Formula & System & Theory & Remark & Result \\
\hline
zinc-blende BP & O on the P site & r²SCAN with HSE06 band edges & this method missed its lab check & (0/1+) defect level above the top of the valence band 0.75 eV; (0/1+) defect level below the bottom of the conduction band 1.21 eV \\
Ni on Se's site in free-standing monolayer 2H-WSe2 & - & HSE06 & such values missed their lab check & (0/1+) defect level above the top of the valence band 0.25 eV; (0/1+) defect level below the bottom of the conduction band 1.83 eV; absolute (+1/0) transition level (vacuum level = 0) -5.22 eV; (1−/0) defect level above the top of the valence band 1.72 eV; (1−/0) defect level below the bottom of the conduction band 0.36 eV; absolute (0/-1) transition level (vacuum level = 0) -3.76 eV \\